First-principles data

PbSnOF₂ (space group Pmmn, no. 59), (100) surface, 15.9 Å film
functional: SevenNet-0 (machine-learned potential)
surface energy: 0.20 J/m²